Q: What does DD-r²SCANH with spin-orbit coupling give for BaBe(BF₄)F₃ (P2₁)?
A: The calculated E_g is 14.28 eV.

Q: What does r2SCAN give for Ru₂FeGa intermetallic (Fm3̄m)?
A: The calculated E_g is 0.00 eV.

Q: What does r²SCAN+U give for AuCrF5 (C2/c)?
A: The calculated E_g is 1.24 eV.

Q: What does HSEsol give for potassium palladium bromide (K₂PdBr₅) (P4/mmm)?
A: The calculated E_g is 0.93 eV.

Task: estimate the HSE06 result for lithium tungsten bromide (LiWBr₅) (C2/m).
Answer: calculated E_g 0.78 eV

Task: estimate the r2SCAN result for gold niobium iodide (AuNbI₆) (R3̄).
Answer: calculated E_g 0.41 eV

Task: estimate the HSE06 result for LuCrO3 (Pnma).
Answer: calculated E_g 4.47 eV

Task: estimate the PBE result for cesium zirconium telluride (Cs₂ZrTe₃) (C2/m) (spin polarisation off).
Answer: calculated E_g 1.00 eV

Q: What does HSE06 give for O3-LiFeO₂?
A: The calculated E_g is 3.23 eV.

Task: estimate the PBEsol result for CoVO(PO₄) (C2/c).
Answer: calculated E_g 0.00 eV

Q: What does HSEsol give for HgAl2Se4 (I-42m)?
A: The calculated E_g is 2.26 eV.

Q: What does PBE give for CdI2-type VCl₂?
A: The calculated E_g is 1.53 eV.

Q: What does HSE06 give for zinc hafnium fluoride (ZnHfF₆) (P312)?
A: The calculated E_g is 8.60 eV.

Q: What does r²SCAN+U give for potassium molybdenum oxide (KMo₂O₅) (Cmmm)?
A: The calculated E_g is 0.00 eV.

Q: What does HSE06 give for AuPTe (P2₁2₁2₁)?
A: The calculated E_g is 0.96 eV.

Q: What does HSE06 give for Mn₃SeS₂ (Immm)?
A: The calculated E_g is 2.65 eV.

Q: What does HSE06 give for SbB₃S₆ (Cc)?
A: The calculated E_g is 3.16 eV.

Task: estimate the HSE06 result for strontium gold zinc arsenide (Sr₃Au₂Zn₂As₄) (P3̄m1).
Answer: calculated E_g 0.00 eV

Q: What does HSE06 give for La2TiN2S2 (Fmm2)?
A: The calculated E_g is 1.82 eV.

Q: What does r2SCAN give for LaPtSb2 (P4/nmm)?
A: The calculated E_g is 0.00 eV.

Task: estimate the r2SCAN result for thallium silver fluoride (TlAgF₆) (P1̄).
Answer: calculated E_g 1.83 eV

Q: What does r²SCAN+rVV10 give for Ga₃V(OH)₁₂ (P1)?
A: The calculated E_g is 1.04 eV.

Task: estimate the PBE result for LaMnNi₄ intermetallic (P6/mmm).
Answer: calculated E_g 0.00 eV

Q: What does HSE06 give for Be₄GaNTe₄ (I4̄)?
A: The calculated E_g is 2.37 eV.

Task: estimate the GW (G0W0@r²SCAN) result for lithium calcium fluoride (LiCaF₃) (Pnma) (start: r²SCAN).
Answer: calculated E_g 12.76 eV

Q: What does r²SCANh give for lithium nickel oxide (Li₅Ni₃O₈) (Cm)?
A: The calculated E_g is 1.81 eV.

Q: What does r²SCAN+U give for lithium manganese chromium oxide (Li₄MnCrO₆) (C2)?
A: The calculated E_g is 0.98 eV.

Q: What does HSE06 give for titanium ruthenium phosphide (TiRuP) (Pnma)?
A: The calculated E_g is 0.00 eV.
In the lab, TiRuP (phase not stated) shows a band gap of 0 eV (a metal, no gap).

Q: What does PBE give for potassium titanium arsenide (K₂TiAs₂) (Ibam)?
A: The calculated E_g is 0.36 eV.

Q: What does HSE06 give for Ni4Mn5F18 (P321)?
A: The calculated E_g is 4.67 eV.

Task: estimate the PBE result for cesium praseodymium sulfide (CsPrS₂) (P6₃/mmc) (remark: 4f levels left out).
Answer: calculated E_g 2.22 eV

Q: What does G0W0 with spin-orbit coupling give for KIF₅(HF₂) (Amm2)?
A: The calculated E_g is 8.12 eV.